Simulation summary

compound & space group & case & functional & remark & result \\
\hline
Hf2Ni2Au & P4/mbm & -1% (100) biaxial strain & HSE06 & - & DOS within ~0.2 eV of E_F 0.333 states/eV per atom; strain energy 3.255 meV/atom; ⟨σ_∥⟩ (tension positive) -3.366 GPa \\
HfSi3C4 & Amm2 & Imm2 configuration, 42% heteroatomic pairs & HSE06 & - & E_form -0.09 eV atom⁻¹ \\
CS2 & Pa-3 & at a pressure of 1.5 GPa & r2SCAN+D3(BJ) & - & volume per atom 23.1 Å³/atom \\
AuZnI3 & C2/m & keeping the InZnI3 lattice & evGW0@r2SCAN & doubtful: a control may not isolate what it is meant to, or may not be quite as described & onset of the high-absorption region (α ≥ 10/μm) 4.271 eV; 589 nm reflectivity 12.38 %; refractive index at 589 nm 2.085; Im(ñ) at 589 nm 0.000; refractive index at 193 nm 2.634; Im(ñ) at 193 nm 1.097 \\
Ag3PSe4 & Pmn2_1 & -1.5% (001) biaxial strain & r2SCAN & - & a 7.833 angstrom; lattice constant b 7.227 angstrom; c-axis length 6.776 angstrom; density 5.805 g cm⁻³; average nearest-neighbor distance ⟨d_NN⟩ 2.365 angstrom; shortest bond length from Se to its first coordination sphere 2.223 angstrom \\
TiCo5 & Cm & +1.5% biaxial strain in the (010) plane, other dimensions held & PBEsol & - & average nearest-neighbor distance ⟨d_NN⟩ 2.439 angstrom; shortest bond length from Ti to its first coordination sphere 2.470 angstrom; maximum distance from Ti to its first-shell neighbors 2.602 angstrom \\
Ag3TaSSe3 & R3m & +1% (11-20) biaxial strain & MGGAC & - & calculated bandgap energy 2.10 eV \\
Mn2CoGe & F-43m & at a pressure of 4 GPa & PBEsol & - & volume per atom 11.2 Å³/atom \\